DFT results

Compound & Space group & Case & Theory & Remark & Electron affinity [eV] \\
\hline
hexagonal CsVCl3 & P63/mmc & (11-20) surface, 10.8 Å film & HISS & not the ground state & 1.83 \\
K$_2$Mg$_2$Si$_2$O$_7$ & P$\bar{3}$1m & (10$\bar{1}$0) surface, 8.8-Å-thick slab & r2SCAN+rVV10 & - & 0.58 \\
BaAgSbSe$_3$ & P2$_1$/m & (001) surface, 9.0-Å-thick slab & r²SCAN & - & 3.90 \\
YSbS$_3$ & P2$_1$/m & (010) surface, 8.1-Å-thick slab & HSE & - & 3.69 \\
α-digallium tetrabromide & - & (001) surface, 15.0-Å-thick slab & HSE & - & 3.14 \\
MgAg$_2$SiSSe$_3$ & Cm & (010) surface, 16.2-Å-thick slab & SCAN+rVV10 & - & 4.29 \\
RbKMgH$_4$ & I4mm & (100) surface, 4.1-Å-thick slab & LDA & - & 0.58 \\
RbSrCl3 & Pnma & (001) surface, 3.8 Å film & HISS & - & 1.70 \\
BaTaRhO6 & P312 & (11-20) surface, 7.9 Å film & LDA & - & 5.83 \\
Mg$_2$ZnS$_2$Se & Cmc2$_1$ & (110) surface, 6.0-Å-thick slab & HISS & - & 2.84 \\
Li$_3$BrI$_2$ & Imm2 & (100) surface, 10.9-Å-thick slab & r2SCAN+rVV10 & - & 1.75 \\
CaPb$_2$Te$_3$ & Immm & (010) surface, 6.4-Å-thick slab & LDA & - & 3.59 \\
Sc2Zn2O5 & P-3m1 & (10-10) surface, 5.5 Å film & r2SCAN+D3(BJ)-ATM & - & 4.36 \\
Ca$_3$Zn$_2$As$_4$ & C2/m & (010) surface, 8.2-Å-thick slab & r²SCAN & - & 3.57 \\
ScBiO$_3$ & Pnma & (100) surface, 8.8-Å-thick slab & r2SCAN+D3(BJ) & - & 3.18 \\
AmCl$_3$ (americium trichloride) & P6$_3$/m & (0001) surface, 8.2-Å-thick slab & HSE & doubtful & 5.37 \\
Ge2Si10H3 & - & sheet, with Cl for the outermost H & LDA & - & 5.16 \\
Cs2AgNbS4 & Fddd & (010) surface, 14.1 Å film & LDA & - & 2.94 \\
GeSi2 & Pmna & (001) surface, 11.0 Å film, hydrogen-capped & N12 & - & 3.43 \\
cubic calcium difluoride & - & (311) surface, 11.4-Å-thick slab & HISS & - & 1.12 \\
beta-strontium carbodiimide & - & (11$\bar{2}$0) surface, 5.9-Å-thick slab & SG4 & - & 1.33 \\
MgCd$_3$SSe$_3$ & Cm & (010) surface, 10.6-Å-thick slab & HSE & - & 3.84 \\
In$_2$Al$_2$P$_3$As & P3m1 & (11$\bar{2}$0) surface, 6.1-Å-thick slab & r²SCAN & - & 4.28 \\
Cd3ZnSe3Te & Cm & (010) surface, 6.4 Å film & r²SCAN & - & 3.75 \\